compound & system & method & remark & result \\
\hline
InGaZnO$_4$ (amorphous, 6.9 surface OH per nm²) & surface In atom (bonded to 4 O, and to C of the adsorbate; 1.3 Å below the adsorbate-free surface's top heavy atom) beside intact adsorbed MgCp2, coverage = 0.86/nm2 & PBEsol ΔSCF on r2SCAN+rVV10 geometries & its lab check passed, but had no case like this; one small patch, and a learned potential made the glass; the surface is metastable, as it has a lower form; partly dissociated, with a bond stretched by over 18%; its calibration, in a metal, may not carry over; a bond of the surface opens & BE(In 3d5/2) relative to E$_{vac}$ of the surface prior to adsorption (single-line experimental calibration) 449.22 eV \\
bare InP (110) substrate & surface In atom (bonded to 3 P, and to Cl of the adsorbate; 0.4 Å below the adsorbate-free surface's top heavy atom; one of 2 alike) beside intact adsorbed HfCl4, coverage = 0.68/nm2 & PBEsol ΔSCF on r2SCAN+rVV10 geometries & its lab check passed, but had no case like this; its calibration, in a metal, may not carry over & BE(In 3d5/2) relative to E$_{vac}$ of the surface prior to adsorption (single-line experimental calibration) 449.16 eV \\
SiO$_2$(101) (α-cristobalite, single SiOH: 4.9 nm⁻²) & In atom (bonded to 3 C, and to O of the surface) of intact adsorbed InMe3, coverage = 0.61/nm2 & PBEsol ΔSCF on r2SCAN+rVV10 geometries & its lab check passed, but had no case like this; its calibration, in a metal, may not carry over & BE(In 3d5/2) relative to E$_{vac}$ of the surface prior to adsorption (single-line experimental calibration) 449.46 eV \\
bare bixbyite In2O3(111) & surface In atom (bonded to 6 O; 0.8 Å below the surface's top heavy atom) & r2SCAN ΔSCF on r2SCAN+rVV10 geometries & its calibration, in a metal, may not carry over & In 3d5/2 photoelectron peak position on a vacuum-referenced binding-energy scale calibrated with one experimental line 448.85 eV \\
fluorine-passivated Si(100)-2×1 surface with a single F on every dimer atom & In atom (in C2H6In; bonded to 2 C, and to F of the surface) of reacted InMe3 (split into C2H6FIn (with F from the slab, with no bond to the surface) and CH3 (on Si)), coverage = 0.85/nm2 & HSE06 ΔSCF on r2SCAN+rVV10 geometries & its lab check passed, but had no case like this; its calibration, in a metal, may not carry over; other products may be lower & BE(In 3d5/2) relative to E$_{vac}$ of the surface prior to adsorption (single-line experimental calibration) 451.21 eV \\